Mo5Ni2 (C2/m)
functional: optB88-vdW
DOS within ~0.2 eV of E_F: 0.836 states/eV per atom

Zr2Mo3WO16 (P1), +1% biaxial strain in the (001) plane, other dimensions held
functional: DFT (r2SCAN)
E_strain: 1.712 meV per atom
average in-plane stress (tensile positive): 2.498 GPa

ULa2O6 (P-3m1)
functional: DFT (r2SCAN)
remark: without LO-TO splitting
maximum zone-center phonon frequency (no LO-TO splitting): 674 cm⁻¹

CTe2 (Pbcn), at p = 1.5 GPa
functional: HSE06+D3
volume per atom: 30.7 Å3/atom

ordered Os2Si1.5Ge1.5 (C222)
functional: DFT (r2SCAN)
remark: doubtful
m_e*: 1.60 m₀

CoRu5Sn6 (C2/m), biaxially strained by +2.4% in the (001) plane
functional: CHGNet 0.3.0 (machine-learned potential)
E_strain: 7.077 meV per atom
average in-plane stress (tensile positive): 2.376 GPa

BaCaBiBr (R-3m), ε_[1-100] = -4.5%, uniaxial
functional: hybrid DFT (HSE06)
computed energy band gap: 2.28 eV

Ga3B2P2Sb3 (I-4m2)
functional: SevenNet-l3i5 (machine-learned potential)
remark: doubtful: it relaxed to a cell whose proportions differ from the given one's by over 8%
volume per atom: 20.7 Å3/atom

YAuOS (Cmme)
functional: hybrid DFT (HSE06)
volume per atom: 17.6 Å3/atom

chalcopyrite CuBSe2
functional: SCAN
volume per atom: 16.7 Å3/atom

Ga4NP2Sb (P3m1)
functional: DFT (r2SCAN)
volume per atom: 19.9 Å3/atom

Cd2SnS3 (Immm)
functional: DFT-PBEsol
remark: without LO-TO splitting
maximum zone-center phonon frequency (no LO-TO splitting): 227 cm⁻¹

MgGeO3 (R32)
functional: SevenNet-l3i5 (machine-learned potential)
frequency of the lowest Γ-point optical mode (negative values denote imaginary frequencies): 191.9 cm⁻¹

Y2In2Ge2N (I4/mmm)
functional: DFT (r2SCAN)
computed energy band gap: 0.00 eV

ZnCdMnNbO6 (P1), magnetic moments reversed on every other (001) plane
functional: DFT-PBEsol
largest single-site spin moment (m_max): 3.205 Bohr magnetons
E − E_FM (FM-initialized reference): -5.34 meV per Mn atom

La2CuN3 (Immm), +2.4% biaxial strain in the (100) plane
functional: DFT (r2SCAN)
a-axis lattice constant: 3.578 angstrom
b-axis length: 4.019 angstrom
cell parameter along the c axis: 12.91 angstrom
ρ_calc: 6.859 g/cc
mean NN distance: 2.193 angstrom
shortest Cu nearest-neighbour distance: 2.005 angstrom

Te2SeSO8 (Cm), +1% strain along the [010] axis, no transverse cell relaxation
functional: DFT-PBEsol
computed E_g (direct): 2.797 eV

SrB2PtO6 (R-3)
functional: DFT (r2SCAN)
formation enthalpy: -2.24 eV per atom

CrTa2Se4 (C2/m), with the lattice vectors of HfTa2Se4
functional: BEEF-vdW
DOS within ~0.2 eV of E_F: 0.527 states/eV per atom
spin polarization around the Fermi energy: 44.43 %
largest single-site spin moment (m_max): 3.490 Bohr magnetons

MgLaAu2Zn2 (C2/m)
functional: hybrid DFT (HSE06)
computed energy band gap: 0.00 eV

Bi4SiSe8 (F-43m)
functional: hybrid DFT (HSE06)
remark: doubtful: it includes the strain energy of another functional's geometry
formation enthalpy: -0.39 eV per atom

C10H2CuF12O4 (P-1), at p = 2 GPa
functional: DD-r2SCANH
computed energy band gap: 5.69 eV

Mo2FeB2 (P4/mbm)
functional: r2SCAN+SOC
DOS within ~0.2 eV of E_F: 0.475 states/eV per atom
largest single-site spin moment (m_max): 2.228 Bohr magnetons
max. abs. orbital moment on a single atom: 0.053 Bohr magnetons

Ti3Ag2 (I4/mmm)
functional: hybrid DFT (HSE06)
remark: without LO-TO splitting
maximum zone-center phonon frequency (no LO-TO splitting): 293 cm⁻¹